formula, symmetry, system, method, remark, result
BaSr3O3, R3m, -, MACE-MPA-0 (machine-learned potential), -, transverse wave speed cT in a polycrystalline solid 1.839 km/s; Debye characteristic temperature from elastic data 199.2 K
CdHg2Se3, Cc, -, Stillinger-Weber (force field), -, compression modulus 52 GPa
Ru2Rh3CoAl6, I4/mmm, "neutral ruthenium antisite on the rhodium site (site 2 of 2), 24-atom supercell, elemental reference states", LDA, doubtful: it includes the strain energy of another functional's geometry, E_form 0.87 eV
AgCuAl2Te4, I-4, "sulfur-for-tellurium substitution, substitution level 1/16", PBEsol, -, ΔE_sub -0.70 eV
Ni2GaS3, Cc, "(010) surface plane, slab thickness = 5.4 Å", HSE06, -, DOS near EF (about ±0.2 eV) 0.604 states/eV per atom
TaCoSi, F-43m, "zirconium-for-tantalum substitution, substitution level 1/8", PBEsol, -, ΔE_sub 0.21 eV
Y4Cu2ZnGa, R-3m, "lead-for-gallium substitution, substitution level 1/4", HSE06, -, ΔE_sub 0.01 eV
L12 VCo3, -, "arsenic-for-cobalt substitution, substitution level 1/24", HSE06, -, DOS near EF (about ±0.4 eV) 0.393 states/eV per atom
In3S4, I41/amd, "Pb substituting for In (6-fold site), 1 in 12", HSE06, -, DOS near EF (about ±0.4 eV) 0.220 states/eV per atom
Zr4RhGa, I422, "neutral O interstitial, 24-atom cell, from the pure elements", TM, doubtful: it includes the strain energy of another functional's geometry, E_form -4.50 eV
ordered Hf0.5Ti0.5S2, P2_1, "(100) surface plane, slab thickness = 11.6 Å", r2SCAN, -, γ_surf 0.53 J/m2
AuZn2Ga, -, "(110) film, about 7 Å thick", LDA, -, WF 4.72 eV
Fe2CoPtNi8, P2/m, "zinc-for-iron substitution, substitution level 1/4", HSE06, -, DOS near EF (about ±0.4 eV) 0.293 states/eV per atom; spin polarization near EF -33.69 %; cell spin magnetic moment 27.2 Bohr magnetons; maximum atom-resolved spin moment 3.403 Bohr magnetons
K2NiPbN6O12, Fm-3, "neutral nitrogen vacancy, 44-site supercell", r2SCAN, -, cell spin magnetic moment 5 Bohr magnetons; maximum atom-resolved spin moment 1.525 Bohr magnetons
ordered Zr0.5Ti0.5Se2, P2/m, -, BEEF-vdW, doubtful: it relaxed to a cell whose proportions differ from the given one's by over 8%, DOS near EF (about ±0.4 eV) 0.264 states/eV per atom
orthorhombic CaTiO3, Pnma, "(001) surface plane, slab thickness = 10.7 Å", LDA, -, VBM depth below vacuum 6.46 eV
TaRu3IrCo3, P-4m2, "neutral Co vacancy (next to 4 Co, 4 Ir and 4 Ru), 32-atom cell", PBEsol, -, DOS near EF (about ±0.4 eV) 1.163 states/eV per atom
Pd2CuIn, I4/mmm, "(100) surface plane, slab thickness = 10.1 Å", PBEsol, -, calculated Eg 0.00 eV
PbHg3Te4, P-43m, "antimony-for-lead substitution, substitution level 1/4", SG4, doubtful, ΔE_sub 0.79 eV
BaTiAs2O8, P-3, "neutral titanium interstitial, 36-atom supercell, elemental reference states", HSE06, doubtful: it includes the strain energy of another functional's geometry, E_form -2.29 eV
Ni2AgSn4, R-3m, "manganese-for-nickel substitution, substitution level 1/8", r2SCAN, -, DOS near EF (about ±0.4 eV) 0.372 states/eV per atom; spin polarization near EF -4.48 %; cell spin magnetic moment 2.869 Bohr magnetons; maximum atom-resolved spin moment 3.364 Bohr magnetons
Ni2Ge, P-62m, "zinc-for-germanium substitution (site 1 of 2), substitution level 1/9", r2SCAN+rVV10+SOC, -, ΔE_sub 0.82 eV
ordered Sn0.5Ge0.25Si0.25, I-42d, "(110) surface plane, slab thickness 4.3 Å, H-passivated", r2SCAN, -, electron affinity χ 3.07 eV
Sr3RhC3P2N, Pm, -, PBEsol, -, volume 20.4 Å3/atom